We ran BEEF-vdW on the AlMn5Nb4 (110) surface (P4/mmm) (8.6 Å thick) and found that its density of states within about 0.2 eV of the Fermi level is 0.904 states/eV per atom, its spin polarisation near the Fermi level is -34.31 % and its largest spin moment on one atom is 2.207 μB. We ran HSE06 hybrid DFT on the LaSr2F8 (001) surface (Immm) (12.1 Å thick) and found that its density of states within about 0.2 eV of the Fermi level is 0.309 states/eV per atom. We ran r²SCAN+SOC on the (11-20) surface of BaSrPt2Ga2 (P-3m1) (10.9 Å film) and found that its density of states within about 0.2 eV of the Fermi level is 0.569 states/eV per atom. When the (010) surface of CoPt2Ge4 (C2/m) (8.3 Å film) is calculated with r2SCAN meta-GGA, the density of states within about 0.2 eV of the Fermi level is 0.477 states/eV per atom. We ran optB88-vdW on the (001) surface of Ti4C2O (C2/m) (9.2 Å film) and found that its density of states within about 0.2 eV of the Fermi level is 0.789 states/eV per atom. When the Cu2AgMg (100) surface (I-4m2) (5.8 Å thick) is calculated with MGGAC, the density of states within about 0.2 eV of the Fermi level is 0.349 states/eV per atom. When the InCu2 (001) surface (Cmcm) (4.3 Å thick) is calculated with BEEF-vdW (remark: doubtful), the density of states within about 0.2 eV of the Fermi level is 0.466 states/eV per atom. We ran HSE06 hybrid DFT on the InZnCa (10-10) surface (P-62m) (6.3 Å thick) (remark: doubtful) and found that its density of states within about 0.2 eV of the Fermi level is 0.662 states/eV per atom. We ran r2SCAN meta-GGA on the (100) surface of Z-phase TaCrN (P4/nmm) (12.0 Å film) and found that its density of states within about 0.2 eV of the Fermi level is 0.455 states/eV per atom. We ran HLE17 on the (110) surface of NiAl5 (P4/mmm) (9.9 Å film) and found that its density of states within about 0.2 eV of the Fermi level is 0.377 states/eV per atom. We ran optPBE-vdW on a (10-10)-oriented film of CuZr6As2 (thickness ≈ 13 Å, indices referred to the ordered cell) and found that its density of states within about 0.2 eV of the Fermi level is 1.029 states/eV per atom. When the SnAuSb2 (110) surface (I-42d) (4.5 Å thick) is calculated with r2SCAN meta-GGA, the density of states within about 0.2 eV of the Fermi level is 0.623 states/eV per atom.